Computed values

r2SCAN gives a neutral La vacancy in La2Pt3AgSn4 in P-4m2 (30-atom cell) an avg. 1NN radial relaxation around the defect (+ outward, − inward) of -0.002 angstrom and a maximum host-atom displacement of 0.132 angstrom.
r2SCAN gives a neutral V_Y center in Y2MnNiO6 in C2/m, No. 12 (40 atoms per supercell) an avg. 1NN radial relaxation around the defect (+ outward, − inward) of 0.279 angstrom and a maximum host-atom displacement of 0.318 angstrom.
r²SCAN+rVV10 gives a neutral Te_Se center (site 1 of 2) in W2MoSe2Te4 in P3m1, No. 156 (36 atoms per supercell) an avg. 1NN radial relaxation around the defect (+ outward, − inward) of 0.057 angstrom and a maximum host-atom displacement of 0.062 angstrom.
r2SCAN gives a neutral V_Cu center in SrCuInSe3 in P21/m, No. 11 (24 atoms per supercell) an avg. 1NN radial relaxation around the defect (+ outward, − inward) of -0.017 angstrom and a maximum host-atom displacement of 0.168 angstrom.
r2SCAN predicts that a neutral V_Nb center in TaNbPd in P4/nmm, No. 129 (24 atoms per supercell) has an avg. 1NN radial relaxation around the defect (+ outward, − inward) of -0.023 angstrom and a maximum host-atom displacement of 0.075 angstrom.
PBEsol predicts that a neutral Sb-on-Al antisite (next to 3 As and 1 Sb) in Ga6Al2As3Sb5 in Pm (32-atom cell) has an avg. 1NN radial relaxation around the defect (+ outward, − inward) of 0.242 angstrom and a maximum host-atom displacement of 0.327 angstrom.
HSE06 predicts that a neutral Se_Te center (next to 3 Cd and 1 Pb) in PbCd3SeTe3 in Pmm2, No. 25 (32 atoms per supercell) has an avg. 1NN radial relaxation around the defect (+ outward, − inward) of -0.150 angstrom and a maximum host-atom displacement of 0.221 angstrom.
r2SCAN predicts that a neutral V_B center (next to 2 As and 2 P) in B4P2AsSb in P-4m2, No. 115 (32 atoms per supercell) has an avg. 1NN radial relaxation around the defect (+ outward, − inward) of 0.066 angstrom and a maximum host-atom displacement of 0.167 angstrom.
r2SCAN predicts that a neutral C vacancy in Ta2Nb4CN5 in P-6m2 (48-atom cell) has an avg. 1NN radial relaxation around the defect (+ outward, − inward) of 0.035 angstrom and a maximum host-atom displacement of 0.036 angstrom.
r2SCAN gives a neutral As-on-Ge antisite (site 3 of 3) in La2Pd4Ge3As in P4mm (30-atom cell) an avg. 1NN radial relaxation around the defect (+ outward, − inward) of 0.029 angstrom and a maximum host-atom displacement of 0.102 angstrom.
PBEsol gives a neutral V_Ba center in BaCoSi in P4/nmm, No. 129 (24 atoms per supercell) an avg. 1NN radial relaxation around the defect (+ outward, − inward) of -0.001 angstrom and a maximum host-atom displacement of 0.059 angstrom.
r2SCAN gives a neutral V_Cl center in Cs2MnCl6 in Fm-3m, No. 225 (36 atoms per supercell) an avg. 1NN radial relaxation around the defect (+ outward, − inward) of 0.185 angstrom and a maximum host-atom displacement of 0.278 angstrom.